With r2SCAN, we obtain for S at the Σ9 (114)[1-10] symmetric tilt grain boundary in bcc Mo (substituting on the most compressed Mo site, one solute atom per 0.84 nm²) (remark: this method missed its lab check) a segregation energy relative to a substitutional site in bulk Mo (negative = favorable segregation) of -2.47 eV.